First-principles data

[rev-vdW-DF2//r2SCAN+rVV10] Sn(NMe2)4 adsorbed on a free sheet of graphene, adsorbed without dissociation, 0.77/nm² (remark: not checked against measurements): adsorption energy, negative when adsorption is favourable = -0.66 eV
[optB88-vdW//rev-vdW-DF2] the reaction BBB* → B2* + B* on Ru(10-15) (remark: not checked against measurements): reaction energy at infinite separation of the adsorbed species = 0.17 eV
[rev-vdW-DF2] pseudomorphic zinc on gold (110) (remark: the same calculation in r2SCAN+rVV10 missed its lab check on wetting; includes a change of the substrate itself; a form with a torn or sheared substrate is lower): ΔE per atom for adding monolayer 1 from unstrained bulk metal (< 0 for wetting) = -0.55 eV, areal energy cost of depositing the first monolayer from the bulk metal (negative if favorable) = -0.72 J/m², first-layer binding energy per atom with respect to isolated gas-phase atoms (positive if bound) = 1.65 eV, energy cost per atom of placing the first monolayer in the second layer, with the substrate's top layer above it = 0.03 eV
[r2SCAN + spin-orbit coupling] Hf2Pd2In (#127), r²SCAN geometry: average carrier speed at the Fermi level = 5.15 ×10⁵ m/s
[DFT-PBEsol] RuSi (#221), vacancies created by randomly removing Ru atoms, 2.8 defects per 100 lattice sites, i.e. 6% of the Ru sublattice: shortest Ru–Ru distance = 2.86 Å, d_min(Ru–Si) = 2.43 Å, shortest Si–Si distance = 2.63 Å
[transition-state theory with Eckart tunneling on PBE0-D3(BJ)//ωB97X-D3(BJ)] gas-phase abstraction Rh(cod)Cp + H → Rh(cyclo[CH2CH2CHCHCH2CHCHCH])Cp + H2, cod: 1,5-cyclooctadiene (remark: not checked against measurements): log10 of the high-pressure-limit rate constant (cm³ molecule⁻¹ s⁻¹) at 100 °C = -11.1, log10 of the high-pressure-limit rate constant (cm³ molecule⁻¹ s⁻¹) at 200 °C = -11.0, log10 of the high-pressure-limit rate constant (cm³ molecule⁻¹ s⁻¹) at 300 °C = -10.9, log10 of the high-pressure-limit rate constant (cm³ molecule⁻¹ s⁻¹) at 400 °C = -10.8
[optB88-vdW//r2SCAN+rVV10] amorphous Al2O3 film surface with an areal OH density of 7.2/nm², reaction O-H* + PH2(tBu) → O-PH2* + isobutane (PH2(tBu) = (tert-butyl)phosphine), surface cell area 1.11 nm² (remark: not checked against measurements; one patch of a glass that a learned potential made; other bonds change too; the slab has a lower form): energy of the adsorbed products relative to the separated reactants = -1.12 eV, reaction energy from the separated reactants to the separated products = -0.60 eV, desorption energy E_des of the gas-phase product = 0.52 eV
[DFT-r2SCAN] Cu3Sn (#194): unit-cell parameter a = 5.517 Å, lattice constant c = 4.263 Å